Calculated properties

crystal & space group & system & method & remark & result \\
\hline
ordered Cr$_3$Sn$_{0.5}$Ge$_{0.5}$ & P$\bar{6}$m2, #187 & 1/1 superlattice & PET-OMat-S (machine-learned potential) & - & VRH shear modulus G 72.50 GPa; Hill-averaged Young's modulus 190.2 GPa; maximum zone-centre vibrational frequency of the computational cell 321.5 cm^-1; VRH Poisson's ratio 0.311; longitudinal wave velocity of the polycrystalline aggregate 5.800 km/s; speed of sound (shear waves, polycrystal) 3.035 km/s \\
Pt$_5$Pb & Cmmm, #65 & - & PET-OMat-S (machine-learned potential) & - & VRH shear modulus G 20.14 GPa; Hill-averaged Young's modulus 58.28 GPa; maximum zone-centre vibrational frequency of the computational cell 155.0 cm^-1; VRH Poisson's ratio 0.447; longitudinal wave velocity of the polycrystalline aggregate 3.299 km/s; speed of sound (shear waves, polycrystal) 1.020 km/s \\
ordered NbAl$_{0.5}$Ga$_{0.5}$ & P2/c, #13 & 2/2 superlattice & PET-OMat-S (machine-learned potential) & - & VRH shear modulus G 68.38 GPa; Hill-averaged Young's modulus 176.7 GPa; VRH Poisson's ratio 0.292; longitudinal wave velocity of the polycrystalline aggregate 5.811 km/s; speed of sound (shear waves, polycrystal) 3.150 km/s; Debye temperature from elastic constants 406.8 K \\
ordered NbMo$_{2.5}$W$_{2.5}$ & P2/m, #10 & 1/1 superlattice & PET-OMat-S (machine-learned potential) & - & VRH shear modulus G 112.9 GPa; Hill-averaged Young's modulus 295.3 GPa; VRH Poisson's ratio 0.308; longitudinal wave velocity of the polycrystalline aggregate 5.501 km/s; speed of sound (shear waves, polycrystal) 2.898 km/s; Debye temperature from elastic constants 380.4 K \\
Co$_3$Pt & Pmmn, #59 & - & PET-OMat-S (machine-learned potential) & - & VRH shear modulus G 88.79 GPa; Hill-averaged Young's modulus 210.6 GPa; VRH Poisson's ratio 0.186; longitudinal wave velocity of the polycrystalline aggregate 4.247 km/s; speed of sound (shear waves, polycrystal) 2.638 km/s; Debye temperature from elastic constants 377.1 K \\
YNiPtB$_2$C & Cmme, #67 & 1/1 superlattice & MACE-MPA-0 (machine-learned potential) & - & VRH shear modulus G 75.23 GPa; Hill-averaged Young's modulus 198.3 GPa; VRH Poisson's ratio 0.318; longitudinal wave velocity of the polycrystalline aggregate 5.678 km/s; speed of sound (shear waves, polycrystal) 2.934 km/s; Debye temperature from elastic constants 428.1 K \\
NpAl2 & P6/mmm & - & MACE-MPA-0 (machine-learned potential) & - & VRH shear modulus G 44.47 GPa; Hill-averaged Young's modulus 104.2 GPa; elastic stiffness coefficient c$_{11}$ 103.5 GPa; elastic stiffness coefficient c$_{12}$ 38.27 GPa; elastic stiffness coefficient c$_{13}$ 27.07 GPa; elastic stiffness coefficient c$_{33}$ 86.84 GPa \\
LiCoIrSi & F-43m & 1 + 1 superlattice & SevenNet-0 (machine-learned potential) & - & VRH shear modulus G 57.51 GPa; Hill-averaged Young's modulus 156.4 GPa; maximum zone-centre vibrational frequency of the computational cell 444.5 cm^-1; VRH Poisson's ratio 0.359; longitudinal wave velocity of the polycrystalline aggregate 5.050 km/s; speed of sound (shear waves, polycrystal) 2.365 km/s \\
CdSiAsP & P$\bar{4}$, #81 & 2/2 superlattice & SevenNet-l3i5+D3(BJ) (machine-learned potential) & - & VRH shear modulus G 22.49 GPa; Hill-averaged Young's modulus 60.83 GPa; VRH Poisson's ratio 0.352; longitudinal wave velocity of the polycrystalline aggregate 4.639 km/s; speed of sound (shear waves, polycrystal) 2.216 km/s; Debye temperature from elastic constants 263.5 K \\
Rh$_2$PtTi$_2$Al$_2$ & P2$_1$/m, #11 & 2/2 superlattice & PET-OMat-S (machine-learned potential) & - & VRH shear modulus G 64.35 GPa; Hill-averaged Young's modulus 169.5 GPa; VRH Poisson's ratio 0.317; longitudinal wave velocity of the polycrystalline aggregate 5.392 km/s; speed of sound (shear waves, polycrystal) 2.789 km/s; Debye temperature from elastic constants 370.5 K \\
CdHgOTe & P-4 & 2 + 2 superlattice & SevenNet-l3i5 (machine-learned potential) & doubtful: it relaxed to a cell whose proportions differ from the given one's by over 8% & VRH shear modulus G 10.79 GPa; Hill-averaged Young's modulus 30.49 GPa; VRH Poisson's ratio 0.414; longitudinal wave velocity of the polycrystalline aggregate 3.118 km/s; speed of sound (shear waves, polycrystal) 1.196 km/s; Debye temperature from elastic constants 137.9 K \\
TiCu$_5$ & Cmmm, #65 & - & EAM (force field) & doubtful: it relaxed to a cell whose proportions differ from the given one's by over 8% & VRH shear modulus G 24.47 GPa; Hill-averaged Young's modulus 65.00 GPa; maximum zone-centre vibrational frequency of the computational cell 280.4 cm^-1; VRH Poisson's ratio 0.328; longitudinal wave velocity of the polycrystalline aggregate 3.515 km/s; speed of sound (shear waves, polycrystal) 1.778 km/s \\
LaYAl$_2$O$_6$ & P4/mmm, #123 & 1/1 superlattice & DFT (PBEsol) & - & VRH shear modulus G 142.0 GPa; Hill-averaged Young's modulus 348.3 GPa; median optical excitation energy 8.434 eV; VRH Poisson's ratio 0.226; longitudinal wave velocity of the polycrystalline aggregate 8.130 km/s; speed of sound (shear waves, polycrystal) 4.837 km/s \\
TiTaBi & P4/nmm & - & DFT (PBEsol) & - & VRH shear modulus G 71.63 GPa; Hill-averaged Young's modulus 182.3 GPa; elastic stiffness coefficient c$_{11}$ 214.5 GPa; elastic stiffness coefficient c$_{12}$ 102.7 GPa; elastic stiffness coefficient c$_{13}$ 84.02 GPa; elastic stiffness coefficient c$_{33}$ 230.6 GPa \\
ordered Zr$_{0.5}$Ti$_{0.5}$S & Pmma, #51 & 1/1 superlattice & PET-MAD-S 1.6 (machine-learned potential) & - & VRH shear modulus G 83.80 GPa; Hill-averaged Young's modulus 205.3 GPa; VRH Poisson's ratio 0.225; longitudinal wave velocity of the polycrystalline aggregate 6.793 km/s; speed of sound (shear waves, polycrystal) 4.046 km/s; Debye temperature from elastic constants 524.0 K \\
SrNi$_2$Ge & Pmmn, #59 & - & PET-OMat-S (machine-learned potential) & - & VRH shear modulus G 25.52 GPa; Hill-averaged Young's modulus 67.01 GPa; VRH Poisson's ratio 0.313; longitudinal wave velocity of the polycrystalline aggregate 3.967 km/s; speed of sound (shear waves, polycrystal) 2.069 km/s; Debye temperature from elastic constants 256.8 K \\